First-principles data

SiSe2 (I-42d); PET-OMAD-S (machine-learned potential); bulk modulus: 21 GPa
La5Ga (Cmmm); PBEsol (remark: doubtful: it relaxed to a cell whose proportions differ from the given one's by over 8%); bulk modulus: 28 GPa
LuZrTaO6 (P42nm); SevenNet-l3i5 (machine-learned potential); bulk modulus: 194 GPa
zinc-blende SiGe (F-43m), at 4.5 GPa; PET-OMAD-S (machine-learned potential); bulk modulus: 97 GPa
LaIn3Cu4O8 (R-3m); PBEsol; bulk modulus: 125 GPa
CsCl-type CaPd; PBEsol; bulk modulus: 64 GPa
Ga4Sn2TeS (I-4); PET-MAD-S 1.6 (machine-learned potential); bulk modulus: 42 GPa
SrCaZnBiAs (Cmc21); PBEsol; bulk modulus: 43 GPa
Ba2NiAgAs2 (P-6m2); PET-OMat-S (machine-learned potential); bulk modulus: 50 GPa
Mg4SnTe5 (Immm); PET-OMAD-S (machine-learned potential); bulk modulus: 47 GPa
Rb2Na4Ag2S3O (Pm); HSE06; bulk modulus: 18 GPa
Cr3ReFe2Al2 (Fmmm); PBEsol; bulk modulus: 250 GPa
LaAuSi (Pmmm); PBEsol; bulk modulus: 96 GPa
Cd2Mg2SSe3 (Amm2); CAM-B3LYP; bulk modulus: 54 GPa
Pb3ZnSeTe3 (Amm2); PET-OMAD-S (machine-learned potential); bulk modulus: 31 GPa
Mo3Ag (Pm-3n); EAM (force field); bulk modulus: 249 GPa